Computed values

CuO (P42/mmc), Bi substituting for Cu, 1 in 16 by r²SCAN -> cell parameter along the c axis 5.184 angstrom, mean dopant–neighbour distance over the 4 closest atoms 2.313 angstrom, ΔV/V (per-atom volumes) 4.508 %
α-B, sulfur on a lattice site (7-fold site), 2.08% S-doped by r²SCAN -> cell parameter along the c axis 12.50 angstrom, ΔV/V (per-atom volumes) 4.003 %